Calculated properties

A Sn atom (in C6H18N3Sn; bonded to 3 N, and to N of the surface) of the adsorbed product of the step N-H* + Sn(NMe2)4 → N-Sn(NMe2)3* + HNMe2 on β-Si3N4(0001) with 6.0 NH2 and 6.0 NH per nm² (coverage 0.67 per nm²) was studied in r²SCAN ΔSCF on r²SCAN+rVV10 geometries (remark: not checked against measurements; the product may have lower forms), where its core-level Sn 3d5/2 binding-energy shift (relative to Sn bonded to 4 N in gaseous Sn(NMe2)4) equals -0.86 eV, its initial-state part of the Sn 3d5/2 shift (relative to Sn bonded to 4 N in gaseous Sn(NMe2)4) equals -0.04 eV and its final-state (screening) part of the Sn 3d5/2 shift (relative to Sn bonded to 4 N in gaseous Sn(NMe2)4) equals -0.82 eV.

A Sn atom (in C6H17N3Sn; bonded to 3 N, and to O of the surface) of the adsorbed product of the step O-Sn(NMe2)3* + H → O-Sn(NMe2)2(NMeCH2)* + H2 (earlier: Sn(NMe2)4 binds at O-H and loses NMe2 as HNMe2) on α-cristobalite SiO2(101) with 4.9 single silanols per nm² (coverage 0.61 per nm²) was studied in HSE06 ΔSCF on r²SCAN+rVV10 geometries (remark: not checked against measurements; the product may have lower forms; less sure, as electrons probably drifted into a level that the hole pulls down), where its core-level Sn 3d5/2 binding-energy shift (relative to Sn bonded to 4 N in gaseous Sn(NMe2)4) equals 1.27 eV.

Within PBEsol ΔSCF on r²SCAN+rVV10 geometries, a Sn atom (in C6H19N3Sn; bonded to 3 N, and to Si of the surface) of reacted Sn(NMe2)4 (split into C6H19N3Sn (with H from the slab, on Si) and C2H6N (on Si)) on Si(100)-(2×1) with every dimer capped by one OH and one H, the OH groups aligned on one side of the row (adsorbed at a surface density of 0.85 × 10¹⁴ per cm²) (remark: not checked against measurements; other products may be lower) is found to have a core-level Sn 3d5/2 binding-energy shift (relative to Sn bonded to 4 N in gaseous Sn(NMe2)4) of -0.48 eV.

Within r²SCAN ΔSCF on r²SCAN+rVV10 geometries, a Sn atom (bonded to 4 O) of gaseous tetramethoxotin (Sn(OMe)4) (isolated-molecule calculation) is found to have a core-level Sn 3d5/2 binding-energy shift (relative to Sn bonded to 4 C in gaseous SnMe4) of 1.56 eV, an initial-state part of the Sn 3d5/2 shift (relative to Sn bonded to 4 C in gaseous SnMe4) of 1.25 eV and a final-state (screening) part of the Sn 3d5/2 shift (relative to Sn bonded to 4 C in gaseous SnMe4) of 0.31 eV.